| Formula | System | Theory | Remark | Result | observed |
|---|---|---|---|---|---|
| film of monoclinic CuAl(10-1) on tetragonal NbP(101) | - | r²SCAN+rVV10 | - | work of interfacial separation 2.57 J m-2; closest atomic contact across the interface 2.23 Å; contact potential difference (CPD) 0.00 eV | - |
| Ru impurity in Pt at T = 750 K | - | r²SCAN | - | Gibbs energy of GB segregation 0.077 eV; solute segregation energy at the strongest trapping site -0.165 eV; volume misfit of the solute atom -1.814 Å³ | - |
| film of SiC(111)B (F-43m) on antifluorite Li2O(111) | - | r²SCAN+rVV10 | - | work of interfacial separation 2.06 J m-2; closest atomic contact across the interface 1.66 Å; interface dipole Δ 2.76 eV | - |
| orthorhombic Ca2Si(001) on a MoSi2-type OsAl2(110) substrate | - | r²SCAN+rVV10 with HSE06 band edges | - | VBM of Ca2Si relative to OsAl2 -0.02 eV; CBM of Ca2Si relative to OsAl2 -0.38 eV | - |
| HfSeS/ZrSSe bilayer | - | r²SCAN+rVV10 with HSE06 band edges | - | CBM of HfSeS relative to ZrSSe 0.216 eV | - |
| V/Si(111) interface | - | r²SCAN | - | interfacial energy γ -0.30 J m-2 | - |
| interface between crystalline HfWC2 and a-HfO2 | - | r²SCAN | a learned potential made the glass | vacuum work function of the separated metal slab 3.441 eV; ideal work of separation with unrelaxed surfaces 2.073 J m-2 | - |
| KNbO3–Y0.5Bi0.5Sc0.75Lu0.25O3 heterointerface (substrate: SrTiO3(001)) | - | a dielectric-dependent hybrid with spin–orbit coupling | this method failed a lab check: barrier for electrons | CBM of Y0.5Bi0.5Sc0.75Lu0.25O3 relative to KNbO3 2.327 eV | - |
| PtSi/Si(111) interface, with segregated N | - | r²SCAN | - | interfacial energy γ 0.45 J m-2 | - |
| Fm-3m NiSi2(111) on Pmmn CuTe(001) | - | r²SCAN+rVV10 | - | work of interfacial separation 0.48 J m-2; closest atomic contact across the interface 2.77 Å; contact potential difference (CPD) 0.02 eV | - |
| Pm-3m BaSnO3(110) on Fd-3m Gd2Ti2O7(110) | - | r²SCAN+rVV10 | - | work of interfacial separation 1.45 J m-2; closest atomic contact across the interface 1.81 Å; interface dipole Δ 0.45 eV | - |
| crystalline TiZrC2 on amorphous HfSiO4 with 4.5 O/nm² between them | - | r²SCAN | a learned potential made the glass; this method failed its lab check | eWF 3.963 eV | - |
| B in place of Si at the interface of NiSi(001) on Si(001) | 1.12×10¹⁴ per cm² | HSE | another sort of site lies lower; an idealized interface; the same calculation in r2SCAN failed its lab check | electron Schottky barrier height shift, doped minus undoped 0.01 eV | - |
| Mg2La on AlN(0001) | - | r²SCAN with HSE06 band edges | this method failed its lab check | electron Schottky barrier 2.57 eV; hole Schottky barrier 3.04 eV | - |
| Ge/Al0.1875Ga0.8125P0.5Sb0.5 on Ge(110) | - | HSE06 with spin–orbit coupling | this method failed a lab check: barrier for electrons | CBM of Al0.1875Ga0.8125P0.5Sb0.5 relative to Ge 0.015 eV | - |
| Fm-3m PbTe(100) on Fd-3m Ge(100) | - | r²SCAN+rVV10 with dielectric-dependent hybrid r²SCAN band edges | this method missed its lab check | VBM of PbTe relative to Ge -0.80 eV; CBM of PbTe relative to Ge -1.00 eV | the interface of Ge with PbTe: valence band offset 0.35 eV (Ge's edge is the higher, (100) face, amorphous Ge on PbTe(100), staggered gaps, photoemission) |
| film of cubic FeNi3(111) on hexagonal BaAgSb(0001) | - | r²SCAN+rVV10 | this method failed a lab check: work of separation | work of interfacial separation 0.89 J m-2 | - |
| ScAs/GaP(001) interface | - | r²SCAN | - | interfacial energy γ 1.06 J m-2 | - |
| C49-TiSi2/Si(110) interface, with segregated Er | - | r²SCAN | - | interfacial energy γ 0.69 J m-2 | - |
| R-3m Pt3Te4(0001) on Imma MgB7(001) | - | r²SCAN+rVV10 | - | closest atomic contact across the interface 2.24 Å; interface dipole Δ 1.01 eV | - |
| α-Pt2Si(101)/chalcopyrite CuBS2(110) | - | r²SCAN+rVV10 with HSE06 band edges | this method failed a lab check: a barrier's change between two metals on one substrate | electron Schottky barrier 1.53 eV; hole Schottky barrier 1.20 eV | - |
| HfTi on amorphous HfO2 | - | r²SCAN | a learned potential made the glass; this method failed a lab check: effective work function on HfO₂ | eWF 3.564 eV | - |
| film of B2 HoMg(100) on cubic ZrOS(100) | - | r²SCAN+rVV10 | this method failed a lab check: work of separation | work of interfacial separation 2.70 J m-2 | - |
| interface between crystalline HfTaN2 and a-Al2O3, interfacial oxygen 4.5 nm⁻² | - | r²SCAN with HSE06 band edges | a learned potential made the glass; doubtful | hole Schottky barrier 3.81 eV | - |
| Ce(001) coating on zinc blende-type SiC(110) | - | r²SCAN+rVV10 with HSE06 band edges | - | electron Schottky barrier 0.70 eV | - |
| In0.3125Ga0.6875As0.4375P0.125Sb0.4375–Hg0.375Mg0.625Se0.8125Te0.1875 heterointerface (substrate: InAs(110)) | - | HSE06 with spin–orbit coupling | this method failed a lab check: barrier for electrons | CBM of Hg0.375Mg0.625Se0.8125Te0.1875 relative to In0.3125Ga0.6875As0.4375P0.125Sb0.4375 0.194 eV | - |
| film of B2 HoRh(110) on cubic GaSb(110) | - | r²SCAN+rVV10 | this method failed a lab check: work of separation | work of interfacial separation 2.18 J m-2 | - |
| Au(001) coating on polar orthorhombic hafnia-type HfO2(110) | - | r²SCAN+rVV10 | this method failed a lab check: a work of adhesion's change between two substrates | work of separation (WoS) 1.14 J m-2; adhesion energy W_ad (capped at twice the metal's surface energy) 1.14 J m-2; wetting angle 101 degrees | - |
| interface between crystalline Pt3Ir and a-ZrO2, interfacial oxygen 7 nm⁻² | - | r²SCAN with HSE06 band edges | a learned potential made the glass; doubtful | hole Schottky barrier 1.496 eV | - |
| film of cubic MgPd(110) on orthorhombic NiGe(101) | - | r²SCAN+rVV10 | - | work of interfacial separation 2.39 J m-2; closest atomic contact across the interface 2.44 Å; contact potential difference (CPD) -0.76 eV | - |
| GaAs–In0.0625Al0.3125Ga0.625As heterointerface (substrate: GaAs(001)) | - | HSE06 with spin–orbit coupling | - | CBM of In0.0625Al0.3125Ga0.625As relative to GaAs 0.188 eV; VBM of GaAs relative to In0.0625Al0.3125Ga0.625As 0.154 eV; calculated bandgap of GaAs 1.304 eV; calculated bandgap of In0.0625Al0.3125Ga0.625As 1.645 eV | - |
| tetragonal CaMoO4(101) on an orthorhombic OsAs2(001) substrate | - | r²SCAN+rVV10 with HSE06 band edges | - | VBM of CaMoO4 relative to OsAs2 -3.36 eV; CBM of CaMoO4 relative to OsAs2 0.20 eV | - |